{"compound": "α-cristobalite SiO2(101) with 4.9 single silanols per nm²", "system": "etch step (*O)2SnF2 + HF(g) + H2O(g) → (*O)SnF3···*OH + H2O(g) (HF adding across the Sn-O back bond, with H2O as the proton's relay; once the site has reacted with 1 HF; Sn in place of the reacting Si atom; the site also has a dative bond to *OH), 1.63 nm² cell", "method": "r2SCAN+rVV10", "remark": "the saddle covers only a later part of the step", "computed HOMO–LUMO gap of the thin slab at the transition state, including surface states [eV]": 5.53}
{"compound": "Si(110), with one H on each top Si atom", "system": "etch step (*Si)(*SiH)2SiH + HCl(g) → (*Si)(*SiH)SiHCl + *SiH2 (HCl breaking the Si-Si chain bond), 1.25 nm² cell", "method": "HSE06-D3(BJ)//r2SCAN+rVV10", "remark": "its k-points omit Γ, so the gap may be too wide", "computed pre-reaction bandgap of the thin slab with surface states [eV]": 2.51, "E_HOMO (slab, before reaction, vs. vacuum) [eV]": -5.54, "vacuum-referenced lowest unoccupied eigenvalue of the slab prior to the step [eV]": -3.03, "computed HOMO–LUMO gap of the thin slab at the transition state, including surface states [eV]": 2.41, "computed electronic gap of the thin slab model with surface-bound products, counting surface states [eV]": 2.49}